DFT results

Task: estimate the r2SCAN with HSE06's shift result for a-Zr0.84Al0.09Ta0.07O1.99 (remark: a learned potential made the glass).
Answer: calculated Tauc gap 5.05 eV and refractive index at 633 nm 2.153